Computed values

According to PBEsol, scheelite-type LuVO₄ ((110) biaxial strain, ε = -1.2%) has an E_strained − E_unstrained of 2.228 meV atom⁻¹ and an average of the two in-plane principal stresses (tension taken as positive) of -2.606 GPa.
At the Tersoff (force field) level, wurtzite BeO (uniaxially strained by -0.75% along [0001]) shows an E_strained − E_unstrained of 0.637 meV atom⁻¹ and a uniaxial normal stress (compression negative) of -3.678 GPa.
At the rVV10 level, Bi3SbS4Br4 (P1) (+1.2% biaxial strain in the (100) plane) shows an E_strained − E_unstrained of 1.238 meV atom⁻¹ and an average of the two in-plane principal stresses (tension taken as positive) of 0.559 GPa.
According to N12, trirutile MgBi₂O₆ (uniaxially strained by +1% along [001]) has an E_strained − E_unstrained of 0.817 meV atom⁻¹ and a uniaxial normal stress (compression negative) of 2.090 GPa.
According to GFN1-xTB (tight binding), Nb8Ag (I4/mmm) (+1% biaxial strain in the (001) plane) has an E_strained − E_unstrained of 1.024 meV atom⁻¹ and an average of the two in-plane principal stresses (tension taken as positive) of 0.837 GPa.
At the r2SCAN level, La2GeMoO8 (I-4) (+0.8% biaxial strain in the (001) plane) shows an E_strained − E_unstrained of 1.241 meV atom⁻¹ and an average of the two in-plane principal stresses (tension taken as positive) of 1.805 GPa.
At the PBEsol level, rhombohedral ScInN₂ (R3m) ((0001) biaxial strain, ε = -1%) shows an E_strained − E_unstrained of 2.694 meV atom⁻¹ and an average of the two in-plane principal stresses (tension taken as positive) of -2.787 GPa.
According to LDA, monoclinic Cu₄SnSiS₆ (Cm) ((001) biaxial strain, ε = -2.4%) has an E_strained − E_unstrained of 11.00 meV atom⁻¹ and an average of the two in-plane principal stresses (tension taken as positive) of -4.192 GPa.
At the r²SCAN+SOC level, AuIn3As2Te2 (P-4m2) (+4.5% shear strain between [110] and [001]) shows an E_strained − E_unstrained of 5.418 meV atom⁻¹ and a shearing stress of 1.256 GPa.
At the r2SCAN level, RuAl2 (Fddd) (+1.5% uniaxial strain along [010]) shows an E_strained − E_unstrained of 2.941 meV atom⁻¹ and a uniaxial normal stress (compression negative) of 4.484 GPa.
At the PBEsol level, cubic CdSe (F4̄3m) (uniaxially strained by -1.5% along [111]) shows an E_strained − E_unstrained of 1.178 meV atom⁻¹ and a uniaxial normal stress (compression negative) of -0.862 GPa.
At the r2SCAN level, HgZnSeS (Cc) (+2.4% uniaxial strain along [010], other dimensions held) shows an E_strained − E_unstrained of 4.228 meV atom⁻¹ and a uniaxial normal stress (compression negative) of 2.302 GPa.
At the SCAN+rVV10 level, monoclinic Cu₂ZnSiS₂Te₂ (C2) ((001) biaxial strain, ε = +0.75%) shows an E_strained − E_unstrained of 0.672 meV atom⁻¹ and an average of the two in-plane principal stresses (tension taken as positive) of 0.824 GPa.
At the PET-MAD-S 1.6 (machine-learned potential) level, monoclinic CaPtAs₂O₈ (C2/m) ((001) biaxial strain, ε = +1%) shows an E_strained − E_unstrained of 0.999 meV atom⁻¹ and an average of the two in-plane principal stresses (tension taken as positive) of 1.253 GPa.
According to MACE-MPA-0 (machine-learned potential), rhombohedral In₅NP₂As₂ (R3m) ((0001) biaxial strain, ε = -1.6%) has an E_strained − E_unstrained of 5.184 meV atom⁻¹ and an average of the two in-plane principal stresses (tension taken as positive) of -2.071 GPa.
According to r2SCAN, orthorhombic GaAlN₂ (Pmn2₁) ((001) in-plane biaxial strain of -4.5%, no out-of-plane cell relaxation) has an E_strained − E_unstrained of 80.45 meV atom⁻¹ and an average of the two in-plane principal stresses (tension taken as positive) of -28.42 GPa.
According to GFN1-xTB (tight binding), monoclinic Mo₃SSe₄Te (Cm) ((100) in-plane biaxial strain of -3.6%, no out-of-plane cell relaxation) (remark: doubtful: it relaxed to a cell whose proportions differ from the given one's by over 8%) has an E_strained − E_unstrained of 25.11 meV atom⁻¹ and an average of the two in-plane principal stresses (tension taken as positive) of -6.406 GPa.
According to HSE06+D3(BJ), tetragonal ZrTe (P4/nmm) ((001) biaxial strain, ε = +2.4%) has an E_strained − E_unstrained of 17.83 meV atom⁻¹ and an average of the two in-plane principal stresses (tension taken as positive) of 4.817 GPa.
At the PET-MAD-S 1.6 (machine-learned potential) level, rhombohedral Ra₂AsI (R3̄m) (uniaxially strained by -1% along [112̄0]) shows an E_strained − E_unstrained of 0.423 meV atom⁻¹ and a uniaxial normal stress (compression negative) of -0.264 GPa.
According to EDIP (force field), 4H-SiC (P6₃mc) ((0001) biaxial strain, ε = -1.2%) has an E_strained − E_unstrained of 4.853 meV atom⁻¹ and an average of the two in-plane principal stresses (tension taken as positive) of -6.330 GPa.
According to MACE-MPA-0 (machine-learned potential), Sc2GaP (Cmcm) (-1% biaxial strain in the (001) plane) has an E_strained − E_unstrained of 1.897 meV atom⁻¹ and an average of the two in-plane principal stresses (tension taken as positive) of -1.555 GPa.
At the GFN1-xTB (tight binding) level, orthorhombic SnSiGe₂ (Fmm2) ((010) biaxial strain, ε = +1.5%) shows an E_strained − E_unstrained of 2.966 meV atom⁻¹ and an average of the two in-plane principal stresses (tension taken as positive) of 1.114 GPa.
According to r²SCAN+D3(BJ), monoclinic Au₂Ga₂Te₃Se (C2) ((001) in-plane biaxial strain of -3.6%, no out-of-plane cell relaxation) has an E_strained − E_unstrained of 24.33 meV atom⁻¹ and an average of the two in-plane principal stresses (tension taken as positive) of -3.518 GPa.
At the AM05 level, ScGaAl2N4 (P-42m) (-3% uniaxial strain along [001]) shows an E_strained − E_unstrained of 3.666 meV atom⁻¹ and a uniaxial normal stress (compression negative) of -3.130 GPa.
At the HSE06 level, Ag2BiAsO6 (C2) (+2.4% uniaxial strain along [100]) shows an E_strained − E_unstrained of 3.770 meV atom⁻¹ and a uniaxial normal stress (compression negative) of 3.739 GPa.
At the PET-OMat-S (machine-learned potential) level, rhombohedral SrCoF₆ (R3̄m) (uniaxial strain ∥ [11̄00]: +2.25%, transverse dimensions constant) shows an E_strained − E_unstrained of 1.118 meV atom⁻¹ and a uniaxial normal stress (compression negative) of 1.195 GPa.
According to PET-OMat-S (machine-learned potential), tetragonal HfAu₄ (I4/m) (uniaxially strained by +1% along [001]) has an E_strained − E_unstrained of 0.277 meV atom⁻¹ and a uniaxial normal stress (compression negative) of 0.506 GPa.
According to MACE-MPA-0 (machine-learned potential), cubic MgO₂ (uniaxially strained by +1.5% along [001]) has an E_strained − E_unstrained of 1.010 meV atom⁻¹ and a uniaxial normal stress (compression negative) of 2.196 GPa.
According to PBEsol, zinc-blende GaAs (F-43m) (+4.5% uniaxial strain along [001]) has an E_strained − E_unstrained of 11.56 meV atom⁻¹ and a uniaxial normal stress (compression negative) of 3.773 GPa.
According to SevenNet-0 (machine-learned potential), foordite (SnNb₂O₆) (uniaxially strained by -1.2% along [100]) has an E_strained − E_unstrained of 0.602 meV atom⁻¹ and a uniaxial normal stress (compression negative) of -1.224 GPa.
At the optB88-vdW level, monoclinic SrCaGe₂Se₄ (P2/m) ((001) in-plane biaxial strain of +2.4%, no out-of-plane cell relaxation) shows an E_strained − E_unstrained of 10.21 meV atom⁻¹ and an average of the two in-plane principal stresses (tension taken as positive) of 2.517 GPa.
According to MACE-MPA-0+D3(BJ) (machine-learned potential), tetragonal Cu₂HgI₄ (uniaxially strained by -1.5% along [001]) has an E_strained − E_unstrained of 0.264 meV atom⁻¹ and a uniaxial normal stress (compression negative) of -0.172 GPa.